{"compound": "Ca2HfZrO6", "space_group": "P21/c", "method": "r2SCAN", "Pugh's ratio B/G": 1.71, "longitudinal elastic wave velocity (vl) [km s⁻¹]": 7.15, "vt [km s⁻¹]": 4.10, "Debye-averaged speed of sound [km s⁻¹]": 4.55, "TD [K]": 580, "κ_min [W/m-K]": 1.6}
{"compound": "Ga3PtSn2Y3", "space_group": "#189", "method": "r2SCAN", "average interband contribution to Im(ε) in the 800–2500 nm range": 20}
{"compound": "BaP8", "space_group": "P-1", "method": "r²SCAN shifted to the HSE06 gap", "principal refractive index at 589 nm (21° from a)": 3.53, "index of refraction at 589 nm for light polarized 31° from the c-axis": 3.81, "n(589 nm) at 24° from the b axis": 3.98}
{"compound": "ordered MnTe1.5Se0.5", "space_group": "#6", "method": "r²SCAN+rVV10", "Drude plasma energy ħΩ_p [eV]": 3.49, "rms electron group velocity at EF [×10⁵ m/s]": 5.33, "resistivity–mean free path product (ρλ) [×10⁻¹⁶ Ω m²]": 23.1, "smallest intraband plasma frequency [eV]": 3.29, "maximum plasma frequency [eV]": 3.74, "electrical resistivity times electron mean free path (ρ·λ) for transport along the best axis [×10⁻¹⁶ Ω m²]": 20.7}
{"compound": "In2La", "space_group": "#191", "method": "r2SCAN", "width of the hyperbolic region [eV]": 0.00, "average interband contribution to Im(ε) in the 800–2500 nm range": 30}
{"compound": "Mn5O8", "space_group": "C2/m", "method": "r²SCAN+U", "mh at 18° to the (100) plane normal [mₑ]": 1.9, "mh* (∥ b) [mₑ]": 2.0, "hole effective mass mh* at 18° from [001] [mₑ]": 4.3}
{"compound": "Hf2SbTe2", "space_group": "P21/m", "method": "r²SCAN+rVV10", "number of electrons in occupied 5d states per Hf atom": 3.0, "occupied Hf 5d band centre relative to EF [eV]": -2.97, "number of electrons in occupied 5s states per Sb atom": 1.6, "occupied Sb 5s band centre relative to EF [eV]": -9.78, "number of electrons in occupied 5p states per Sb atom": 3.7, "occupied Sb 5p band centre relative to EF [eV]": -2.95}
{"compound": "Ge4Ir3Y2Zn", "space_group": "#115", "method": "r2SCAN", "volume-normalised absorption cross-section of a small spherical particle in water over 400–700 nm [μm²/μm³]": 21, "volume-normalised absorption cross-section of a small spherical particle in water over 700–1350 nm [μm²/μm³]": 5.8}
{"compound": "Si4V3Zr2", "space_group": "#14", "method": "r2SCAN", "ε″ (interband, 0.5 eV)": 57, "ε″ (interband, 0.75 eV)": 50, "ε″ (interband, 1 eV)": 36, "ε″ (interband, 1.25 eV)": 28, "ε″ (interband, 1.5 eV)": 24, "ε″ (interband, 2 eV)": 18}
{"compound": "AlHf4Zn", "space_group": "#12", "method": "r2SCAN", "average interband contribution to Im(ε) in the 800–2500 nm range": 23}
{"compound": "Ti2PtC", "space_group": "R-3m", "method": "r2SCAN", "ħω_p (intraband, unscreened) [eV]": 4.18, "smallest principal Drude plasma energy ħω_p [eV]": 2.20, "ħω of the lowest plasmon [eV]": 10.91, "αs (opaque sample) [%]": 44, "visible transmittance T_vis at a film thickness of 10 nm [%]": 27, "width of the hyperbolic region [eV]": 0.00}
{"compound": "Ca3Hf3N8W", "space_group": "#166", "method": "r2SCAN", "mean atoms-in-molecules (AIM) basin volume for Ca [Å3]": 11.8, "mean atoms-in-molecules (AIM) basin volume for Hf [Å3]": 10.7, "mean atoms-in-molecules (AIM) basin volume for W [Å3]": 9.7, "mean atoms-in-molecules (AIM) basin volume for N [Å3]": 15.3}